First-principles data

crystal; symmetry; method; electron density of states mass [m_e]; effective density of conduction states at 300 K [per cm³]; distance to the next conduction band [eV]; hole mass [m_e]; hole density of states mass [m_e]; effective density of valence states at 300 K [per cm³]
PbInO(AsO4); C2/c; DFT (r2SCAN); 3.2; 1.5e+20; 0.50; 4.0; 7.6; 5.2e+20